| Compound | Space group | Method | Colour CIELAB (L*) | Colour CIELAB (a*) | Colour CIELAB (b*) | Colour CIELAB (C*) |
|---|---|---|---|---|---|---|
| La<sub>5</sub>Bi<sub>4</sub>Se | Immm, orthorhombic | r2SCAN+rVV10 | 67 | 0.00 | -1 | 1 |
| Sc<sub>4</sub>AuPSe<sub>2</sub> | P2/m, monoclinic | r2SCAN | 65 | 2 | 4 | 5 |
| MgZnGa2 | Cmcm | r2SCAN | 90 | -2 | -2 | 3 |
| Sc<sub>2</sub>Ti<sub>2</sub>C<sub>3</sub> | C2/m, monoclinic | r2SCAN | 69 | 2 | 3 | 4 |
| Hf2WNi | P4/mmm | r2SCAN | 79 | -2 | 8 | 8 |
| Ca<sub>2</sub>AgGa<sub>4</sub>Al<sub>3</sub> | P-4m2, tetragonal | r2SCAN | 79 | 0.00 | -6 | 6 |
| Mg<sub>2</sub>Pt<sub>3</sub>Cu<sub>2</sub> | Cmmm, orthorhombic | r2SCAN | 81 | -1 | 1 | 2 |
| Pd<sub>3</sub>CuAu<sub>12</sub> | P4/mmm, tetragonal | r2SCAN | 79 | 5 | 2 | 5 |
| LaPd2P | Cmcm | r2SCAN | 69 | 1 | -2 | 2 |
| La<sub>8</sub>RuIn<sub>2</sub> | C2/m, monoclinic | r2SCAN | 82 | -1 | -1 | 1 |
| Ca<sub>2</sub>Pd<sub>2</sub>AgAu<sub>5</sub> | P4/mbm, tetragonal | r2SCAN | 76 | 3 | 5 | 6 |
| MgIn<sub>2</sub> | Cmcm, orthorhombic | r2SCAN | 96 | 0.00 | 0.00 | 0.00 |
| LaPd6Al | P4/mmm | r2SCAN | 79 | 1 | 4 | 4 |
| Sc4MgPdGa2 | R-3m | r2SCAN | 77 | 2 | 3 | 4 |
| ZrVCr | Imma, orthorhombic | r2SCAN | 82 | 4 | 3 | 5 |
| Mg<sub>5</sub>Au<sub>4</sub>Al<sub>4</sub> | I4/m, tetragonal | r2SCAN | 90 | 0.00 | 1 | 1 |
| Ta<sub>5</sub>Ru<sub>6</sub>Sn | P2/m, monoclinic | r2SCAN | 79 | 1 | 0.00 | 1 |
| YScHf | Cmcm, orthorhombic | r2SCAN | 78 | 0.00 | -2 | 2 |
| Ti3NbIn2C2 | P3m1 | r2SCAN | 76 | 0.00 | 1 | 1 |
| TmAu | Cmcm, orthorhombic | r2SCAN | 83 | 1 | 4 | 4 |
| Y<sub>5</sub>SiSe<sub>4</sub> | I4/m, tetragonal | r2SCAN | 56 | -8 | -3 | 9 |
| Ba<sub>5</sub>Rh<sub>2</sub>Au | I4/mcm, tetragonal | r2SCAN | 77 | 1 | -1 | 2 |
| Y<sub>6</sub>C<sub>2</sub>TeS<sub>3</sub> | C2/m, monoclinic | r2SCAN | 57 | 3 | -2 | 3 |
| Ca<sub>2</sub>Ir<sub>7</sub>Al<sub>12</sub> | P-6, hexagonal | r2SCAN | 75 | 0.00 | 7 | 7 |
| NaPd<sub>5</sub>As<sub>2</sub> | Immm, orthorhombic | r2SCAN | 77 | 1 | 4 | 4 |
| BaMg<sub>2</sub> | Fd-3m, cubic | r2SCAN | 82 | 7 | 8 | 10 |
| V2Fe3Si | P63/mmc | r2SCAN | 80 | 0.00 | -1 | 1 |
| Ca<sub>3</sub>Pd<sub>2</sub>Ag<sub>4</sub> | C2/m, monoclinic | r2SCAN | 80 | 5 | 11 | 12 |
| Ba3Pt2Sn4 | C2/m | r2SCAN | 72 | 1 | -1 | 1 |
| CsBaHg<sub>4</sub> | P6/mmm, hexagonal | r2SCAN | 72 | -2 | 11 | 11 |
| La<sub>6</sub>NiGa<sub>2</sub> | P-62m, hexagonal | r2SCAN | 84 | 2 | 2 | 3 |
| BaPd<sub>3</sub>Zn<sub>2</sub> | P6/mmm, hexagonal | r2SCAN | 77 | 1 | -2 | 3 |